First-principles data

## beta-Ga₂O₃, nearest-neighbor S(O)–V(O) pair, on the O site with 3 Ga neighbours at a mean 1.91 Å and the O site with 4 Ga neighbours at a mean 2.01 Å, net spin 1 μB at charge +3 and 0 μB at charge +2
DD-r2SCAN results
remark: one charge is never the lowest (negative U); the same atoms are lower as another defect; the pair isn't bound at some charges; the host also self-traps holes; such values missed their lab check
vertical photoionization energy (hole release from charge +3): 2.54 eV

## ordered Hf₀.₅Zr₀.₅O₂ [#7], point defect Nᵢ, net spin 0 μB at charge +5 and 1 μB at charge +4, in a metastable form at charge +5
DFT-HSE06 results
remark: a lower electronic state was found; one charge is never the lowest (negative U); an unsure charge correction; a lower structure may be missing; the host also self-traps holes; such energies were too low in their lab check
vertical photoionization energy (hole release from charge +5): 1.89 eV